Relaxed structures from a DFT study of the reaction MoHCp(CO)3* → MoH(CO)3* + (Cp)* on Mo(110) precovered with 11.4 O per nm²

They can include metastable forms and reference structures, such as a clean host or a free molecule. Learned potentials proposed many of the starting structures, and made any amorphous part.

A slab (Mo100O20), relaxed in rev-vdW-DF2 with the first 50 atoms held:
120
Lattice="13.6343 0 0 -4.5448 12.8545 0 0 0 27.5" pbc="T T F"
Mo 0 0 6
Mo 2.727 0 6
Mo 5.454 0 6
Mo 8.181 0 6
Mo 10.907 0 6
Mo -0.909 2.571 6
Mo 1.818 2.571 6
Mo 4.545 2.571 6
Mo 7.272 2.571 6
Mo 9.998 2.571 6
Mo -1.818 5.142 6
Mo 0.909 5.142 6
Mo 3.636 5.142 6
Mo 6.363 5.142 6
Mo 9.089 5.142 6
Mo -2.727 7.713 6
Mo 0 7.713 6
Mo 2.727 7.713 6
Mo 5.454 7.713 6
Mo 8.181 7.713 6
Mo -3.636 10.284 6
Mo -0.909 10.284 6
Mo 1.818 10.284 6
Mo 4.545 10.284 6
Mo 7.272 10.284 6
Mo 0.909 1.286 8.226
Mo 3.636 1.286 8.226
Mo 6.363 1.286 8.226
Mo 9.089 1.286 8.226
Mo 11.816 1.286 8.226
Mo 0 3.856 8.226
Mo 2.727 3.856 8.226
Mo 5.454 3.856 8.226
Mo 8.181 3.856 8.226
Mo 10.907 3.856 8.226
Mo -0.909 6.427 8.226
Mo 1.818 6.427 8.226
Mo 4.545 6.427 8.226
Mo 7.272 6.427 8.226
Mo 9.999 6.427 8.226
Mo -1.818 8.998 8.226
Mo 0.909 8.998 8.226
Mo 3.636 8.998 8.226
Mo 6.363 8.998 8.226
Mo 9.089 8.998 8.226
Mo -2.727 11.569 8.226
Mo 0 11.569 8.226
Mo 2.727 11.569 8.226
Mo 5.454 11.569 8.226
Mo 8.181 11.569 8.226
Mo 0.026 0.004 10.44
Mo 7.317 2.545 10.432
Mo -0.899 2.57 10.441
Mo 10.002 2.616 10.406
Mo 3.641 5.051 10.426
Mo 6.398 5.109 10.443
Mo 2.74 7.627 10.432
Mo 3.682 12.825 10.439
Mo 10.919 0.038 10.482
Mo 1.845 2.531 10.455
Mo 4.603 2.509 10.474
Mo -1.821 5.149 10.456
Mo 0.903 5.103 10.462
Mo 9.084 5.168 10.453
Mo -2.729 7.733 10.469
Mo 0.002 7.691 10.466
Mo 5.482 7.66 10.455
Mo 8.157 7.729 10.525
Mo 1.855 10.215 10.457
Mo 4.602 10.247 10.473
Mo -3.627 10.302 10.461
Mo -0.885 10.268 10.47
Mo 7.259 10.3 10.531
Mo -1.782 12.836 10.467
Mo 0.971 12.803 10.475
Mo 6.568 1.047 12.623
Mo 11.839 1.424 12.571
Mo 9.2 1.539 12.637
Mo 11.034 3.933 12.63
Mo 8.199 3.989 12.62
Mo 4.595 6.014 12.611
Mo 3.726 8.589 12.625
Mo 2.849 11.186 12.631
Mo 3.76 1.143 12.719
Mo 0.967 1.294 12.717
Mo 5.609 3.605 12.662
Mo 2.827 3.681 12.705
Mo 0.109 3.863 12.657
Mo 1.89 6.27 12.706
Mo -0.828 6.425 12.721
Mo 10.071 6.524 12.678
Mo 1.011 8.848 12.722
Mo -1.724 8.984 12.722
Mo 9.17 9.114 12.701
Mo 0.123 11.443 12.736
Mo -2.627 11.567 12.716
Mo 8.25 11.707 12.695
Mo 5.396 11.91 12.772
Mo 7.093 6.673 12.875
Mo 6.257 9.37 12.98
O 8.22 0.048 13.651
O 5.413 7.588 13.682
O 4.463 10.203 13.694
O 8.527 5.62 13.754
O 5.174 0.242 13.856
O 2.3 0.351 13.904
O 13.064 0.547 13.861
O 4.249 2.804 13.869
O 1.345 2.921 13.902
O 3.22 5.311 13.89
O 0.447 5.425 13.902
O 11.355 5.454 13.86
O 2.327 7.87 13.898
O -0.429 8.025 13.924
O 10.446 8.123 13.888
O 7.709 8.39 13.894
O 1.444 10.468 13.909
O -1.324 10.611 13.909
O 9.542 10.757 13.89
O 6.778 11.077 13.94
